rev-vdW-DF2 predicts that OH on CO-precovered Rh(111) (6.0 CO/nm²) (1.01 nm² of surface per periodic cell) has a minimum adsorbate–surface O–Rh distance of 2.12 angstrom and a d(O–H) in the adsorbate of 0.98 angstrom.